Calculated properties

When TiOF2 in P4mm is calculated with r²SCAN+rVV10, the theoretical density is 2.99 g/cm3, the formation energy with respect to competing phases is 89 meV/atom and the cohesive energy E_c is 5.88 eV per atom. In the lab, TiOF2 (cubic, Pm-3m) shows a density of 3.09 g/cm³ (X-ray diffraction). When ScNbP2 in P63/mmc is calculated with r²SCAN, the heat of formation is -1.30 eV per atom. When BiCuSe₂ in R-3m is calculated with HSE06, the calculated band gap is 0.66 eV. When HgPO3Br in P21 is calculated with r²SCAN+rVV10, the magnetization M is 0.00 Bohr magnetons per atom. When InOBr in Pmmn is calculated with r²SCAN, the theoretical density is 5.26 g/cm3, the formation energy with respect to competing phases is -7 meV/atom and the cohesive energy E_c is 3.68 eV per atom. When Mg₂IrSn₂ in I4₁/amd is calculated with r²SCAN, the heat of formation is -0.38 eV per atom. We ran phonons alone in r²SCAN, at 300 K on Heusler Ru₂VGa and found that its electron MFP at 300 K is 19.3 nm. When SrLaAlO₄ in I4mm (temperature: 600) is calculated with Boltzmann equation in PET-MAD (on a structure that the potential relaxed and DFT didn't), the mean phonon thermal conductivity κ_ph at 600 K from the Peierls-Boltzmann equation with a learned interatomic potential is 4.10 W m-1 K-1, the κ_L along the highest-κ_L direction (BTE, MLIP, 600 K) is 4.70 W m-1 K-1, the κ_L along the lowest-κ direction at 600 K (MLIP, BTE) is 2.70 W m-1 K-1, the lattice thermal conductivity anisotropy ratio κ_max/κ_min at 600 K (BTE, machine-learned potential) is 1.74, the κ_L,avg (600 K, isotopically pure, BTE, MLIP) is 4.10 W m-1 K-1 and the avg. phonon linewidth/frequency (600 K, BTE, ML potential) is 5.6 %.